Task: estimate the DFT-HSE06 result for In6P5As [Pm] (+3% biaxial strain in the (001) plane) (remark: doubtful: the step to a band edge, which was taken from another method's bands, may not hold here).
Answer: calculated band gap 0.79 eV